- Zr4N (Cmmm): PET-OMat-S (machine-learned potential) frequency of the lowest Γ-point optical mode (negative values denote imaginary frequencies) -73.54 cm^-1
- W3TiSe4Te4 (Pmm2): hybrid DFT (HSE06) electronic DOS in a window of about ±0.4 eV centered on the Fermi energy 0.230 states/eV per atom
- AgAuHfZr (P4mm, no. 99): DFT-PBEsol (ρλ)_avg over directions 13.62 10⁻¹⁶ Ω m², ab-plane ρ × λ 12.63 10⁻¹⁶ Ω m², c-axis resistivity–mean free path product 16.14 10⁻¹⁶ Ω m², Poisson's ratio (Hill) 0.308, vL (polycrystal) 4.199 km s⁻¹, isotropic aggregate VS 2.213 km s⁻¹
- AsCaO6Sb (P312, no. 149): DFT-PBEsol direction-averaged n(0) 1.916, linear birefringence (e-ray index minus o-ray index) -0.207
- BaK2Sb2Sr (P-4m2, no. 115): DFT (LDA) theoretical minimum direct band gap 1.216 eV
- InRh2Si (P4/mmm, no. 123): DFT-PBEsol elastic stiffness constant C13 129.9 GPa, elastic stiffness constant C33 285.3 GPa, elastic stiffness constant C44 40.36 GPa, unscreened plasma energy averaged over polarisation directions 5.152 eV, ωp (basal plane) 4.754 eV, free-carrier plasma energy in the c direction 5.866 eV
- BaS2 (barium disulfide) (I4/mcm, no. 140): hybrid DFT (HSE06) theoretical minimum direct band gap 2.672 eV
- ZnIr2Sn2 (P-3m1): hybrid DFT (HSE06) elastic stiffness constant C33 303.5 GPa, elastic stiffness constant C44 66.77 GPa, Poisson's ratio (Hill) 0.336, vL (polycrystal) 4.380 km s⁻¹, isotropic aggregate VS 2.179 km s⁻¹, Debye temperature ΘD from the average sound velocity 277.8 K
- Ag3Sn4 (R-3m): hybrid DFT (HSE06) average volume per atom 24.2 Å3/atom
- Ni3SeO5 (R3): optB88-vdW (remark: doubtful: it includes the strain energy of another functional's geometry) ΔHf -0.73 eV/atom
- Co2Cu2NiPt (P4/mmm, no. 123): AM05 electronic DOS in a window of about ±0.2 eV centered on the Fermi energy 1.165 states/eV per atom, DOS spin polarization near EF -68.56 %, maximum site-projected spin moment 1.661 Bohr magnetons
- Cu3Nb (P6_3/mmc, no. 194): DFT (r2SCAN) electronic DOS in a window of about ±0.2 eV centered on the Fermi energy 0.893 states/eV per atom